{"compound": "rhodium(III) sulfide", "space_group": "R3̄c", "system": "P = 6 GPa", "method": "MACE-MPA-0 (machine-learned potential)", "lowest q = 0 optical phonon frequency ν_opt (minus sign if imaginary) [cm-1]": 97.99}
{"compound": "Mo1 N6 Ti2 V3", "space_group": "P3m1", "method": "GFN1-xTB (tight binding)", "remark": "doubtful: it relaxed to a cell whose proportions differ from the given one's by over 8%", "c44 [GPa]": 77.14}
{"compound": "O5 Sn2 Zn3", "space_group": "Imm2", "method": "SevenNet-l3i5 (machine-learned potential)", "ΔHf [eV per atom]": -1.32}
{"compound": "TiV", "space_group": "I41/amd", "method": "MACE-MPA-0 (machine-learned potential)", "remark": "without LO-TO splitting", "ω_max(Γ) [cm-1]": 158}
{"compound": "Be1 Fe1 Ni2", "space_group": "P4/mmm", "system": "biaxial ε∥ = +0.75%, (001) plane", "method": "DFT (PBE)", "out-of-plane strain ε⊥ for the (001) orientation [%]": -0.822}
{"compound": "Hf1 Si8 Ti1 Zr2", "space_group": "Amm2", "method": "MACE-MPA-0 (machine-learned potential)", "ΔHf [eV per atom]": -0.61}
{"compound": "Ti4CN3", "space_group": "Cmmm", "system": "+1% biaxial strain in the (100) plane, other dimensions held", "method": "PW91", "density of states within about 0.2 eV of the Fermi energy [states/eV per atom]": 0.388}
{"compound": "Ge1 O4 Si1", "space_group": "Cmmm", "method": "DFT (PBEsol)", "lowest q = 0 optical phonon frequency ν_opt (minus sign if imaginary) [cm-1]": 171.3}
{"compound": "Al1 Ga1 N2", "space_group": "Pmc2₁", "system": "under uniaxial strain of -1% in the [010] direction", "method": "CHGNet 0.3.0 (machine-learned potential)", "atomic volume [Å³ per atom]": 11.1}
{"compound": "titanium dioxide", "space_group": "P4₂/nmc", "method": "DFT (PBEsol)", "energy difference ΔE with respect to the P21/c phase [meV atom⁻¹]": 90.66}
{"compound": "C1 Mo4 N5 Ta2", "space_group": "P3m1", "system": "ε_biax = +2% in the (0001) plane, all other strains zero", "method": "DFT (PBE)", "density of states within about 0.4 eV of the Fermi energy [states/eV per atom]": 0.420, "E_strain [meV atom⁻¹]": 18.21, "mean in-plane stress σ∥ (positive = tensile) [GPa]": 13.58}
{"compound": "Al1 Ga1 In1 P3", "space_group": "P3m1", "system": "50% unlike-species pairs, P3m1 ordering", "method": "PW91", "remark": "doubtful: it includes the strain energy of another functional's geometry", "ΔHf [eV per atom]": -0.42}
{"compound": "Co1 Ir1 Ru2 Si8", "space_group": "R3m", "method": "DFT (PBEsol)", "atomic volume [Å³ per atom]": 14.3}
{"compound": "Ni2GaAl2", "space_group": "P3m1", "method": "PBEsol+SOC", "computed Eg [eV]": 0.00}
{"compound": "Bi1 K2 Nb1 O6", "space_group": "Pmm2", "method": "optB86b-vdW", "remark": "doubtful", "density of states within about 0.2 eV of the Fermi energy [states/eV per atom]": 0.146}
{"compound": "MgLaHg2", "space_group": "Fm-3m", "method": "DFT (PBE)", "density of states within about 0.2 eV of the Fermi energy [states/eV per atom]": 0.496, "average electron speed at the Fermi level [10⁵ m/s]": 7.150}